{"formula": "Nd3BeCrS7", "sg": "P63", "case": "at a temperature of 600 K", "xc": "r²SCAN", "intragranular κ_lat along the a axis (grain size 100 nm) [W m-1 K-1]": 0.83, "lattice contribution to the thermal conductivity along b within one grain of size 100 nm [W m-1 K-1]": 0.83, "lattice thermal conductivity along the c axis within a single 100 nm grain [W m-1 K-1]": 1.6}
{"formula": "Ag5BiSe4", "sg": "Immm", "case": "positive charge carriers (holes)", "xc": "r2SCAN + spin-orbit coupling", "remark": "The undoped crystal's own electrons and holes change the coefficient by 10 μV/K or more up to 10¹⁹ per cm³ at 300 K, up to 10²⁰ at 600 K and up to 10²⁰ at 900 K, and the second set's often at heavier doping and lower temperature too. Those values, of which some even have their sign reversed, hang on the gap, and on giving electrons and holes the same relaxation time. r2SCAN usually makes a gap too narrow. HSE06 gives these bands a gap of 0.43 eV", "peak τ-scaled power factor σS²/τ at 300 K [×10¹⁰ W/(m K² s)]": 16, "peak τ-scaled power factor σS²/τ at 600 K [×10¹⁰ W/(m K² s)]": 34, "peak τ-scaled power factor σS²/τ at 900 K [×10¹⁰ W/(m K² s)]": 38}